Task: estimate the PBEsol result for silicon carbide (P63mc) (4H, triaxial tension, σ_1 = σ_2 = σ_3).
Answer: hydrostatic tensile stress (at 0.8% mean linear strain) 5.05 GPa, hydrostatic tensile stress (at 2% mean linear strain) 11.7 GPa, hydrostatic tensile stress (at 4% mean linear strain) 20.7 GPa, hydrostatic tensile stress (at 6% mean linear strain) 27.3 GPa, hydrostatic tensile stress (at 8% mean linear strain) 32.2 GPa and hydrostatic tensile stress (at 10% mean linear strain) 35.5 GPa

Task: estimate the r²SCAN result for ruthenium (P63/mmc) (under hydrostatic tension).
Answer: hydrostatic tensile stress (at 0.8% mean linear strain) 7.62 GPa, hydrostatic tensile stress (at 2% mean linear strain) 17.4 GPa, hydrostatic tensile stress (at 4% mean linear strain) 29.8 GPa, hydrostatic tensile stress (at 6% mean linear strain) 38.4 GPa and hydrostatic tensile stress (at 8% mean linear strain) 44.1 GPa

Q: What does RPBE give for TiN (Fm-3m) (in hydrostatic tension) (remark: past the first instability in r2SCAN)?
A: The hydrostatic tensile stress (at 18% mean linear strain) is 43.9 GPa and the hydrostatic tensile stress (at 20% mean linear strain) is 43.2 GPa.

Task: estimate the r²SCAN result for carbon (Fd-3m) (under hydrostatic tension).
Answer: hydrostatic tensile stress (at 12% mean linear strain) 79.8 GPa, hydrostatic tensile stress (at 14% mean linear strain) 82.8 GPa, hydrostatic tensile stress (at 16% mean linear strain) 84.1 GPa, hydrostatic tensile stress (at 18% mean linear strain) 84.1 GPa, hydrostatic tensile stress (at 20% mean linear strain) 83.0 GPa and hydrostatic tensile stress (at 22% mean linear strain) 81.1 GPa